Computed values

monoclinic C₅H₅AgO₄ (C2/c, monoclinic) by r2SCAN+rVV10 -> elastic tensor component C11 21.9 GPa, elastic tensor component C12 8.1 GPa, elastic tensor component C13 9.8 GPa, elastic tensor component C22 33.5 GPa, elastic tensor component C23 6.0 GPa, elastic tensor component C33 18.5 GPa
hexagonal SrNi₆Ga₄ (P6̄m2, hexagonal) by r2SCAN -> V/N 14.0 Å³/atom